Calculated properties

Calculations on the adsorbed product of the step O-WCl4* + AlHMe2 → O-WHCl3* + AlMe2Cl (earlier: WCl5 binds at O-H and loses Cl as HCl) on α-cristobalite SiO2 (101) with silanol number αOH = 4.9 nm⁻² (single silanols) (at a coverage of 0.61/nm²) with r2SCAN on r2SCAN+rVV10 geometries (remark: the product may have lower forms) yield a shift of the vacuum level by the adsorbate (relative to the adsorbate-free surface) of 0.39 eV. Calculations on a Li interstitial defect in C (Fd-3m) (in the q = +1 charge state) with HSE06 (partly with r2SCAN force constants) + T-matrix (remark: not checked against measurements; from a small supercell, whose images affect the defect strongly) yield a lowest resonant phonon-scattering frequency (sharp or broad, from the scattering phase shifts) of 27 THz. Calculations on AlN (P63mc) with Ge on 2.78% of the Al sites (1.3×10²¹ cm⁻³) (periodic array of neutral dopants, at the undoped r2SCAN lattice, no spin-orbit coupling) with HSE06 on r2SCAN geometries (remark: not checked against measurements) yield a computed mean energy of the majority-spin Ge s level in the gap (above the valence band edge) of 4.14 eV, a computed bottom of the majority-spin Ge s level in the gap (above the valence band edge) of 3.98 eV, a computed top of the majority-spin Ge s level in the gap (above the valence band edge) of 4.19 eV, a filling of the majority-spin Ge s level in the gap of 100 % and a share on Ge of the majority-spin Ge s level in the gap of 36 %. Calculations on a Co interstitial defect in α-Al2O3 (R-3c) (charge +1, spin 1, about S6 symmetry, nucleus: Al with 6 O at 1.83 to 2.03 Å, 2.81 Å from the atom with the most spin, mean of 6 alike) with PBEsol on HSE06 geometries (remark: the isotropic part lacks core polarization) yield an isotropic ²⁷Al hyperfine coupling a of -0.88 MHz and an axial ²⁷Al hyperfine coupling b (A∥ = a + 2b) of 0.81 MHz. With r2SCAN molecular dynamics, we obtain for the recoil ejection of HfF5 from the surface of initially bare amorphous HfO2, then modified (O replaced by 2 F: 7.5 per nm²) (kick along the outward normal to the group HfF5 as a whole with ligands that it shared with its neighbours, which has 2 Hf-F and 4 F-Hf bonds to the surface and whose Hf lies 1.82 Å below the highest atom, 1.19 nm² cell at 0 K, one trajectory after a recoil of 16.5 eV) (remark: may be off, as the trajectory didn't conserve energy well; a learned potential made the glass) a greatest force pulling the HfF5 back of 6.36 eV/Å, a rise of the HfF5 at the greatest force of 0.61 Å, an angle of its flight from the normal (as the HfF5 comes clear) of 14 degrees, a kinetic energy of its lateral motion (as the HfF5 comes clear) of 0.26 eV, a kinetic energy of its rotation and vibration (as the HfF5 comes clear) of 2.36 eV and a kinetic energy of the slab (as the HfF5 comes clear) of 1.22 eV. With PBEsol on HSE06 geometries, we obtain for an O vacancy with added H (charge +3; 3.7 Å into the amorphous Al2O3 from the interface; nearest its centre are H at 0.0 Å, O at 1.0 Å and O at 1.7 Å) in a stack of amorphous Al2O3 on amorphous InGaZn4O7 (remark: atoms' shifts narrowly missed their lab check; one small model of the interface; includes a wider rearrangement of the stack; atoms move off their sites; the passivant doesn't stay bonded at the defect; a lower structure may be missing) an initial-state Al 2p binding-energy shift caused by the defect (one atom 2.5 Å from the defect's centre) of 0.66 eV, an initial-state O 1s binding-energy shift caused by the defect (one atom 2.5 Å from the defect's centre) of 0.54 eV, an initial-state O 1s binding-energy shift caused by the defect (one atom 2.8 Å from the defect's centre) of 0.60 eV, an initial-state Al 2p binding-energy shift caused by the defect (one atom 3.0 Å from the defect's centre) of 0.70 eV, an initial-state O 1s binding-energy shift caused by the defect (one atom 3.2 Å from the defect's centre) of 0.36 eV and an initial-state O 1s binding-energy shift caused by the defect (one atom 3.3 Å from the defect's centre, the 3rd highest in value of 3 sorts there) of 0.58 eV. Calculations on an O atom (bonded to 3 In and 1 Ga; 3.62 Å from the defect) at an O vacancy (charge 0; the missing O was bonded to 3 In and 1 Zn; nearest metals In at 1.9 Å, In at 2.2 Å, Zn at 2.5 Å, In at 2.6 Å and Ga at 3.2 Å) in amorphous phase of In-Ga-Zn-O with 4:1:1 cation stoichiometry with r2SCAN meta-GGA (remark: not checked against measurements; a learned potential made the glass; with the core hole its sign may differ) yield an initial-state O 1s binding-energy shift (relative to its element's mean in the defect-free film) of 0.28 eV and an initial-state O 1s binding-energy shift (relative to the same atom without the defect) of -0.14 eV. Calculations on a N substitutional on As adjacent to a Ga-on-As antisite in AsGa (charge -1, spin 1/2, about C1 symmetry, nucleus: As with 4 Ga at 2.45 to 2.50 Å, 4.0 Å from the atom with the most spin) with PBEsol on HSE06 geometries yield a quadrupole coupling eQVzz/h of ⁷⁵As of -14.9 MHz and a net spin on the atom (in its Voronoi cell) of 0.050 electrons.